Calculations on Zn4P2BrCl [I-4] with PBE0-1/3 yield a calculated band gap of 4.00 eV.
With TPSSh, we obtain for monoclinic Ga<sub>2</sub>Cd<sub>4</sub>AgCuSe<sub>8</sub> [Pm] a calculated band gap of 1.13 eV.
With DFT-HSE06, we obtain for the (110) surface of tetragonal AgNiTi [I4mm] (8.9 Å thick layer) a calculated band gap of 0.00 eV.
With DFT-HSE06, we obtain for the (100) surface of orthorhombic ordered CdS<sub>0.6</sub>Te<sub>0.4</sub> [Imm2] (6.5 Å thick layer) a calculated band gap of 2.51 eV. In experiments on CdS0.6Te0.4 (alloy), the optical gap is 1.54 eV (film, direct allowed transition, Tauc plot).
Calculations on triclinic ZnMg<sub>4</sub>STe<sub>4</sub> [P1] with SCAN0 yield a calculated band gap of 3.95 eV.
Calculations on the (110) surface of UAs [Pm-3m] (14.6 Å film) with HSEsol yield a calculated band gap of 0.00 eV. When bulk UAs (Fm-3m) is measured, the band gap is 0 eV (a metal, no gap).
Calculations on rhombohedral Mo<sub>2</sub>TaTi<sub>2</sub> [R-3m] with r²SCAN+SOC yield a calculated band gap of 0.00 eV.
With DFT (LDA), we obtain for a (11-20) film of Zn<sub>2</sub>HgS<sub>3</sub> (~8 Å thick, indexed on the ordered crystal's axes) a calculated band gap of 1.88 eV.
With MS1, we obtain for AlInCu [Ima2] a calculated band gap of 0.00 eV.
Calculations on the (100) surface of Rh<sub>2</sub>O<sub>3</sub>(II) (14.5 Å thick layer) with r²SCAN+SOC yield a calculated band gap of 0.78 eV. Experimentally, bulk Rh2O3 (I, R-3c) has a band gap of 1.4 eV.
Calculations on the (11-20) surface of trigonal HgGeSe [P3m1] (5.9 Å thick layer) with DFT-HSE06 yield a calculated band gap of 0.86 eV.
With DFT-HSE06, we obtain for trigonal Al<sub>4</sub>P<sub>2</sub>AsSb [P3m1] a calculated band gap of 1.05 eV.